DFT results

Si-O bond breaking by F⁻(aq) in SiO$_2$ modeled as a Si(OH)$_3$-OSi(OSiH$_3$)$_3$ cluster, 3 further explicit waters, etchant at 1 mol/L, associative path; ωB97M-V/SMD//B3LYP-D4 (remark: this method missed its lab check); relative Gibbs energy of the pre-reactive complex (25 °C, separated reactants as zero): 11.6 kJ mol⁻¹; G$_{rel}$ of the 1st TS (forming Si–F bond, 25 °C, zero at separated reactants): 24.5 kJ mol⁻¹; ΔG(INT) vs. separated reactants (adduct, 25 °C): 12.1 kJ mol⁻¹; Gibbs free energy change ΔG on going from the separated reactants to the second TS (Si–O scission) at 25 °C: 44.5 kJ mol⁻¹; Gibbs free energy change from the separated reactants to the product complex at 25 °C: 35.1 kJ mol⁻¹
Hf-N scission by HF at an oxidized Hf nitride surface (aqueous, cluster model Hf(OH)$_3$-NHHf(OH)$_3$), 3 further explicit waters, etchant at 1 mol/L, a path on which the metal first binds the new group; r²SCAN-D4/SMD//B3LYP-D4 (remark: this method missed its lab check; includes the metal's uptake of water; the metal may hold too few waters; forms with a further bridge, which can be much lower, were left out); relative Gibbs energy of the pre-reactive complex (25 °C, separated reactants as zero): -151.7 kJ mol⁻¹; G$_{rel}$ of the 1st TS (forming Hf–F bond, 25 °C, zero at separated reactants): -136.4 kJ mol⁻¹; intermediate free energy referenced to the free reactants (bond not yet broken, entering group other than water bonded to the metal, 25 °C): -184.7 kJ mol⁻¹; Gibbs free energy change from the separated reactants to the product complex at 25 °C: -243.8 kJ mol⁻¹
the aqueous cleavage of the Si-N bond of Si(OH)3-NHBH2 (a cluster model of SiBN) by water, 3 further explicit waters, in pure water, associative path; ωB97M-V/SMD//B3LYP-D4 (remark: this method missed its lab check); relative Gibbs energy of the pre-reactive complex (25 °C, separated reactants as zero): 13.1 kJ mol⁻¹; ΔG(INT) vs. separated reactants (adduct, 25 °C): 96.2 kJ mol⁻¹; Gibbs energy of the Si–N cleavage/H-transfer transition state TS2 at 25 °C relative to the reactants at infinite separation: 111.9 kJ mol⁻¹; Gibbs free energy change from the separated reactants to the product complex at 25 °C: -29.8 kJ mol⁻¹
the aqueous cleavage of the Si-F bond of Si(OH)3-F by water (helped by NH3), 3 further explicit waters, etchant at 1 mol/L, associative path; r²SCAN-D4/SMD//B3LYP-D4 (remark: this method missed its lab check); relative Gibbs energy of the pre-reactive complex (25 °C, separated reactants as zero): 2.9 kJ mol⁻¹; G$_{rel}$ of the 1st TS (forming Si–O bond, 25 °C, zero at separated reactants): 31.1 kJ mol⁻¹; ΔG(INT1, adduct) at 25 °C relative to separated reactants: 14.3 kJ mol⁻¹; Gibbs free energy change from the isolated reactants to the second transition state (hydrogen transfer) at 25 °C: 19.8 kJ mol⁻¹; ΔG(IM2) relative to isolated reactants (adduct, T = 25 °C): 6.2 kJ mol⁻¹; Gibbs free energy of TS3 (Si-F bond cleavage) relative to the separated reactants at 25 °C: 24.9 kJ mol⁻¹
the aqueous cleavage of the Al-F bond of [AlF(H2O)4-F]⁺ by F⁻, 3 further explicit waters, etchant at 1 mol/L, a path on which the metal first binds the new group; PBE0-D3(BJ)/SMD//B3LYP-D4 (remark: this method missed its lab check); relative Gibbs energy of the pre-reactive complex (25 °C, separated reactants as zero): -21.0 kJ mol⁻¹; G$_{rel}$ of the 1st TS (forming Al–F bond, 25 °C, zero at separated reactants): 15.0 kJ mol⁻¹; intermediate free energy referenced to the free reactants (bond not yet broken, entering group other than water bonded to the metal, 25 °C): -42.9 kJ mol⁻¹; Gibbs free energy change ΔG on going from the separated reactants to the second TS (Al–F scission) at 25 °C: 15.5 kJ mol⁻¹; Gibbs free energy change from the separated reactants to the product complex at 25 °C: -23.6 kJ mol⁻¹
aqueous cleavage of the Si-F bond of Si(OH)3-F by water (helped by F⁻), 3 further explicit waters, etchant at 1 mol/L, associative path; DLPNO-CCSD(T)/CBS//B3LYP-D4 plus ωB97M-V/SMD solvation (remark: this method missed its lab check); relative Gibbs energy of the pre-reactive complex (25 °C, separated reactants as zero): 5.9 kJ mol⁻¹; G$_{rel}$ of the 1st TS (forming Si–O bond, 25 °C, zero at separated reactants): 39.0 kJ mol⁻¹; ΔG(INT1, adduct) at 25 °C relative to separated reactants: 33.8 kJ mol⁻¹; ΔG(IM2) relative to isolated reactants (adduct, T = 25 °C): 35.2 kJ mol⁻¹; Gibbs free energy of TS3 (Si-F bond cleavage and H transfer) relative to the separated reactants at 25 °C: 66.7 kJ mol⁻¹; Gibbs free energy change from the separated reactants to the product complex at 25 °C: 34.3 kJ mol⁻¹
Ge–H bond rupture by F⁻(aq) in the Ge model cluster Ge(GeH$_3$)$_3$–H, 3 further explicit waters, etchant at 1 mol/L, direct path with no adduct; PBE0-D3(BJ)/SMD//B3LYP-D4 (remark: this method missed its lab check); relative Gibbs energy of the pre-reactive complex (25 °C, separated reactants as zero): 32.3 kJ mol⁻¹; relative Gibbs free energy of the TS for Ge–F formation, Ge–H cleavage and H transfer at 25 °C (separated reactants = 0): 169.3 kJ mol⁻¹; Gibbs free energy change from the separated reactants to the product complex at 25 °C: 82.3 kJ mol⁻¹
aqueous cleavage of the Si-Si bond of SiH3-SiH3 (a cluster model of silicon) by OH⁻ with N(CH3)4⁺, 3 further explicit waters, etchant at 1 mol/L, its parts already together, associative path; r²SCAN-D4/SMD//B3LYP-D4 (remark: this method missed its lab check); relative Gibbs energy of the pre-reactive complex (25 °C, separated reactants as zero): 23.7 kJ mol⁻¹; G$_{rel}$ of the 1st TS (forming Si–O bond, 25 °C, zero at separated reactants): 43.3 kJ mol⁻¹; ΔG(INT1, adduct) at 25 °C relative to separated reactants: 33.6 kJ mol⁻¹; G(TS2) − G(separated reactants) for the Si–Si bond-breaking step at 25 °C: 40.0 kJ mol⁻¹; second-intermediate free energy referenced to the free reactants (bond broken, entering group bonded to the centre, 25 °C): 23.5 kJ mol⁻¹; G$_{rel}$ of the 3rd TS (H transfer, T = 25 °C, zero at separated reactants): 17.0 kJ mol⁻¹